First-principles data

CuCl(110), reaction Cu* + Cl* + CF3COOH(g) → Cu(CF3COO)* + HCl(g) at a top Cu atom (originally bonded to 3 Cl), 1.60 nm² cell by r2SCAN+rVV10 (remark: not checked against measurements; the whole slab distorted, so it may not be the real surface) => energy change on ligand uptake 0.46 eV
GaF3(01-12) at its fivefold site, reaction Ga(C2H5)* + F* + Zn(C2H5)2(g) → Ga(C2H5)2* + ZnF(C2H5)(g) at a top Ga atom (originally bonded to 5 F), 2.01 nm² cell by r2SCAN+rVV10 (remark: not checked against measurements; a state may be metastable) => energy change on ligand uptake 0.99 eV
fluorinated (-111)-oriented slab of monoclinic HfO2 with 18.3 × 10¹⁴ fluorine atoms per cm², reaction HfCl2* + F* + SiCl4(g) → HfCl3* + SiFCl3(g) at a top Hf atom (originally bonded to 6 F; already out on the surface, 6.3 Å from its lattice site), reconstructed surface, 1.31 nm² cell by HSE06-D3(BJ)//r2SCAN+rVV10 (remark: not checked against measurements; the surface has many rebuilt forms, and lower ones may exist; the surface is metastable, as it has a lower form) => energy change on ligand uptake -0.29 eV
fluorinated rutile SnO2(110) (9.3 F/nm²), reaction Sn* + F* + Zn(C2H5)2(g) → Sn(C2H5)* + ZnF(C2H5)(g) at a top Sn atom (originally bonded to 5 O and 1 F), 1.29 nm² surface cell by r2SCAN+rVV10 (remark: not checked against measurements; a state may be metastable; sensitive to the slab's thickness) => energy change on ligand uptake -0.86 eV
six-coordinate site of α-AlF3(01-12), reaction Al* + PEt3(g) → Al(PEt3)* at a top Al atom (originally bonded to 6 F), 1.92 nm² surface cell by RPBE//r2SCAN+rVV10 (remark: not checked against measurements; a state may be metastable) => energy change on ligand uptake -0.35 eV
HfF4(100) with one added HfF4 unit, reaction Hf(CO)* + CO(g) → Hf(CO)2* at the added Hf atom (originally bonded to 6 F), 1.52 nm² surface cell by RPBE//r2SCAN+rVV10 (remark: not checked against measurements) => energy change on ligand uptake 0.43 eV
fluorinated α-Al2O3(0001), with 10.2 F per nm², reaction Al* + F* + CH3COOH(g) → Al(CH3COO)* + HF(g) at a top Al atom (originally bonded to 3 F and 3 O), in a rebuilt form of the surface, 1.37 nm² cell by ωB97M-V//r2SCAN+rVV10 (remark: not checked against measurements; the surface has many rebuilt forms, and lower ones may exist) => energy change on ligand uptake -1.39 eV
BaF2 (111), reaction Ba(HCOO)* + F* + HCOOH(g) → Ba(HCOO)2* + HF(g) at a top Ba atom (originally bonded to 7 F), 1.48 nm² surface cell by HSE06-D3(BJ)//r2SCAN+rVV10 (remark: not checked against measurements) => energy change on ligand uptake 0.09 eV